Calculated properties

| Formula | Symmetry | System | Functional | Result |
|---|---|---|---|---|
| Ba2Co2Al | C2, no. 5 | - | PBE | formation energy 0.17 eV atom⁻¹ |
| WC-type niobium nitride | - | -3.6% (10-10) biaxial strain, out-of-plane dimension fixed | PET-OMat-S (machine-learned potential) | softest optical mode frequency at q = 0 (negative if unstable) 587.2 1/cm |